Calculated properties

a-InZnO (In:Zn = 1:5), O atom (neighbours Zn at 2.02 Å (which has 4 O), Zn at 2.03 Å (4 O), In at 2.10 Å (5 O), In at 2.23 Å (5 O)), defect-free, quenched sample 4, 1 eV broadening, energy scale calibrated to ZnO's measured peak by LAK with a full core hole on r²SCAN geometries (remark: such values missed their lab check; a learned potential made the glass) -> onset of the O K-edge absorption (where the cross-section reaches 0.25 Mb) 531.46 eV, centroid of the O K-edge absorption (over 528 to 548 eV) 538.51 eV, peak energy of the O K-edge absorption (1st of 4 peaks) 532.8 eV, peak energy of the O K-edge absorption (2nd of 4 peaks) 538.5 eV, peak energy of the O K-edge absorption (3rd of 4 peaks) 542.9 eV, peak energy of the O K-edge absorption (4th of 4 peaks) 547.2 eV
V_O + S near the interface of a-Al2O3 on a-In3GaZn2O8, 0.4 Å into the amorphous In3GaZn2O8 from interface 1 by HSE (remark: one site in one model; the glass itself may hold the carrier; the passivant doesn't stay bonded at the defect; includes a wider rearrangement of the stack; an unsure charge correction; its depth differs with its charge; this method missed its lab check) -> transition level above valence band of amorphous In3GaZn2O8 (+6/+4) 1.94 eV, transition level above valence band of amorphous In3GaZn2O8 (+6/0) 2.01 eV
gas-phase dissociation MgCpPh → MgPh + Cp by ωB97M-V//ωB97X-D3(BJ) (remark: not checked against measurements) -> bond dissociation energy at 0 K 3.65 eV
hexagonal La2O3 in P-3m1, Hf on La's site, net spin 0 μB at charge +1 and 1 μB at charge 0, in a metastable form at charge +1 by HSE (remark: a lower state was found; one charge is never the lowest (negative U)) -> transition level above valence band (+1/0) 4.79 eV, transition level below conduction band (+1/0) 0.45 eV
α-Al2O3 in R-3c, O-Y pair (O_i–Y_Al), charge +2, spin 1, about C1 symmetry, nucleus: O with 1 O at 1.38 Å, 1 Al at 1.81 Å and 1 Y at 2.37 Å, part of the defect, 3.97 Å from the atom with the most spin by HSE -> isotropic ¹⁷O hyperfine coupling a -63.2 MHz, axial ¹⁷O hyperfine coupling b (A∥ = a + 2b) -25.7 MHz, quadrupole coupling eQVzz/h of ¹⁷O -17.2 MHz, field-gradient asymmetry η 0.71, net spin on the atom (in its Voronoi cell) 0.284 electrons, net s spin on the atom (in its PAW sphere) 0.016 electrons
bond scission in Mo(NH2)I4* to give MoI4* and NH2* on a β-Mo2N(001) slab terminated by Mo and N atoms by harmonic transition-state theory on optB88-vdW//rev-vdW-DF2 (remark: the same calculation in rev-vdW-DF2 missed its lab check on barriers; close to its periodic image, so may depend on the cell's size; only an estimate, as no saddle converged; a reactant or product has no intact minimum; further bonds break past the saddle) -> log10 of the forward rate constant in s⁻¹ (200 °C) 5.9, log10 of the forward rate constant in s⁻¹ (300 °C) 7.2, log10 of the forward rate constant in s⁻¹ (400 °C) 8.2
initially bare α-MoO3(010), after adsorbing 10.8 HBr per nm², 1.29 nm² cell by r²SCAN+rVV10 (remark: a rebuilt layer, which a real surface needn't reach; the slab may be too thin) -> mean Bader charge (added H bonded to 1 O) 0.64 e, mean H-O bond length (added H bonded to 1 O) 1.007 Å
a-InZnO (In:Zn = 1:3), Zn atom (with a share of the trapped electrons; neighbours O at 1.95 and 1.96 Å; nearest metal In at 2.72 Å; 1.53 Å from the defect) at an O vacancy with one H 3.5 Å away (charge -1; as H on metal; the missing O was bonded to 1 In and 3 Zn; the metals nearest to the vacant site are Zn at 1.5 Å, Zn at 2.0 Å, Zn at 2.1 Å, In at 2.1 Å and In at 3.5 Å) by r²SCAN (remark: not checked against measurements; a learned potential made the glass; it may ionize in a larger cell; metals trap two of the electrons, and in HSE06 such forms are almost never as stable as charge +1; without the cell's charged background, about 0.2 eV higher per unit of positive charge; with the core hole its sign may differ) -> initial-state Zn 1s binding-energy shift (relative to its element's mean in the defect-free film) 1.14 eV, initial-state Zn 1s binding-energy shift (relative to the same atom without the defect) 0.50 eV
parallel bilayer of MoSi2N4 with its upper layer shifted 1/6 of the cell's long diagonal from AbBcBbA AbBcBbA stacking, at +4% biaxial strain, sites lettered from the bottom, anions in capitals, AbBcBbA BcCaCcB is at 1/3 by r²SCAN+rVV10 (remark: not checked against measurements) -> energy relative to AbBcBbA BcCaCcB stacking 49.39 meV per unit cell, interlayer spacing between the facing atomic planes 3.282 Å, electrostatic potential step (vacuum above minus below) 37.2 mV
ZrSSe/SnSe2 van der Waals bilayer sliding from AbC AcB to AbC BaC stacking, upper ZrSSe layer with Se facing SnSe2, S facing vacuum and Zr in between, sites lettered from the bottom, anions in capitals, strained to a common lattice by optB86b-vdW (remark: not checked against measurements; sensitive to the choice of valence shells) -> interlayer binding energy (in AbC BaC stacking) 21.37 meV/Å², sliding barrier (out of AbC BaC stacking) 20.04 meV per unit cell, sliding barrier per area (out of AbC BaC stacking) 1.632 meV/Å², sliding barrier (out of AbC AcB stacking) 8.77 meV per unit cell, peak interlayer shear stress (out of AbC BaC stacking) 351 MPa
initially bare Rh(100), after adsorbing 13.9 N per nm², reaction N(g) → N(surface), 1.15 nm² cell by r²SCAN+rVV10 (remark: this method missed its lab check; a rebuilt layer, which a real surface needn't reach; its electronic state is in doubt; r2SCAN+rVV10's magnetism here may be an artefact) -> mean reaction energy (from zero up to this coverage) -4.76 eV
InGaZnO4 (space group R3m) doped with 3.1×10²¹ cm⁻³ Ti on 25% of the Zn sites, crystal with Ga and Zn in separate layers, periodic array of neutral dopants, at the undoped r2SCAN lattice, site symmetry m, no spin-orbit coupling by HSE06 on r²SCAN geometries (remark: this method missed its lab check; another form is close in energy, and other methods may prefer it) -> rise of the absorption edge (undoped host with as many electrons in rigid bands) 2.012 eV, optical effective mass (undoped host with as many electrons in rigid bands) 0.637 m_e, unscreened plasma energy (undoped host with as many electrons in rigid bands) 2.58 eV
bcc Nb, migration of the In_Nb–V_Nb pair, path: the lowest for long-range travel by GGA-PBEsol (remark: a rival form or path lies close; this method missed its lab check) -> lowest principal value of the saddle's elastic dipole less the ground state's orientation average (positive if it expands the crystal) -4.0 eV, middle principal value of the saddle's elastic dipole less the ground state's orientation average (positive if it expands the crystal) 2.0 eV, highest principal value of the saddle's elastic dipole less the ground state's orientation average (positive if it expands the crystal) 2.3 eV
h-BN in P63/mmc, N-Mg pair (NB–MgB), at the measured lattice, charge -1 by r²SCAN -> Bader charge of N (one atom 1.0 Å from the defect's centre) -1.34 e, Bader charge of N (one atom 1.8 Å from the defect's centre, the lower in value of 2 sorts there) -2.20 e, Bader charge of N (one atom 1.8 Å from the defect's centre, the higher in value of 2 sorts there) -0.01 e, Bader charge of N (one atom 2.1 Å from the defect's centre) -1.52 e, Bader charge of B (mean over 2 atoms 2.2 Å from the defect's centre) 2.19 e, Bader charge of N (one atom 2.5 Å from the defect's centre) -2.19 e
one fluorine atom introduced into the amorphous Ru72B28 structure, mean over cells, without zero-point energy by RPBE on rescaled r²SCAN geometries (remark: not checked against measurements; a most stable site has a host atom moved to another place, and a lower one may have been missed; a site's energy may be too low, if the glass itself settled; for H in metallic glasses such barriers are mostly above the measured ones; a learned potential made the glass) -> activation energy of diffusion 2.13 eV
Si2H6* dissociation to 2 SiH3* on the Si termination of Mo3Si(110), precovered with 5.9 I per nm², 1.35 nm² cell by r²SCAN+rVV10//rev-vdW-DF2 (remark: the same calculation in rev-vdW-DF2 missed its lab check on clean surfaces' barriers; an adsorbed state may be short-lived; the layer rearranges into a higher form than its reference, and a lower one may exist) -> reverse activation barrier from the separately adsorbed products 1.32 eV
SiC in F-43m, in biaxial tension in (110), equal strains in the plane, free along its normal by HSE06 on r²SCAN geometries (remark: on a coarse k-mesh that may miss the band edges) -> band gap (at r2SCAN's highest stress) 2.00 eV
In-Ga-Zn oxide (amorphous, 2:1:3 metal atomic ratio), Zn atom (bonded to 4 O; 3.58 Å from the defect) at an O vacancy holding one H (charge +1; as H on metal; the missing O was bonded to 1 Ga and 3 Zn; nearest metals Zn at 1.8 Å, Zn at 2.0 Å, Zn at 2.3 Å, Ga at 2.9 Å and Zn at 3.4 Å) by r²SCAN (remark: such values missed their lab check; a learned potential made the glass) -> quadrupole coupling C_Q of ⁶⁷Zn 19.2 MHz, field-gradient asymmetry η 0.82
HfSSe (S-Hf-Se from the bottom) on HfS2 bilayer midway between AbC AbC and AbC BcA stacking, sites lettered from the bottom, anions in capitals, strained to a common lattice by rev-vdW-DF2 (remark: not checked against measurements; sensitive to the choice of valence shells) -> energy relative to AbC AbC stacking 26.06 meV per unit cell, interlayer spacing between the facing atomic planes 3.103 Å
gaseous Mn(SiH3)(CO)5⁺, doublet, cation of: pentacarbonyl(silyl)manganese by ωB97X-D3(BJ) -> Hirshfeld charge on the Mn atom 0.02 e, Hirshfeld charge on the silyl ligand 0.16 e, least positive Hirshfeld charge on one carbonyl ligand 0.14 e, most positive Hirshfeld charge on one carbonyl ligand 0.21 e, Hirshfeld spin population on the Mn atom 0.96, Hirshfeld spin population on the silyl ligand -0.04
diffusion of the pair of substitutional Zn and a vacancy on Al sites along the Σ5 (310)[001] symmetric tilt grain boundary in CsCl-type IrAl by GGA-PBEsol (remark: not checked against measurements) -> migration barrier (along [001]) 1.08 eV, migration barrier (along [1-30]) 4.16 eV, migration barrier in the easiest direction minus the bulk's -1.45 eV, migration barrier in the easiest direction minus the bulk's, plus the segregation energy -1.18 eV
gas-phase dissociative ionization e⁻ + NMe3 → NMe2⁺ (rearranged) + CH3 + 2 e⁻, parent molecule: trimethylamine by r²SCAN-D4//ωB97X-D3(BJ) -> thermochemical threshold energy at 0 K 8.88 eV
free-standing (011) slab of polar orthorhombic (Pca21) HfO2 with 8 cation layers, polar axis c, with 4 H2O taken up on each face and 1 × (H⁺ taken off on the positive face and H⁺ added on the negative face) per 37 Å² cell by PBEsol on r²SCAN+rVV10 geometries (remark: not checked against measurements; the bare film is only metastable) -> energy change from the bare film (per cell, taking up H2O, negative if favorable) -10.871 eV
HF-mediated Sn–O bond scission in the SnO2 model cluster SnF3-OSn(OH)3 in water, 3 further explicit waters, etchant at 1 mol/L, a path on which the metal first binds the new group by ωB97M-V/C-PCM//B3LYP-D4 (remark: this method missed its lab check; includes the metal's uptake of water; the metal may hold too few waters; forms with a further bridge, which can be much lower, were left out) -> Gibbs energy of the reactant complex relative to the separated reactants (25 °C) -150.8 kJ/mol, Gibbs energy of the first transition state relative to the separated reactants (Sn-F forms and H transfer, 25 °C) -114.1 kJ/mol, Gibbs energy of the intermediate relative to the separated reactants (with the bond whole and a new group other than water on the metal, 25 °C) -191.5 kJ/mol, Gibbs energy of the second transition state relative to the separated reactants (Sn-O breaks, 25 °C) -117.4 kJ/mol, Gibbs energy of the product complex relative to the separated reactants (25 °C) -152.0 kJ/mol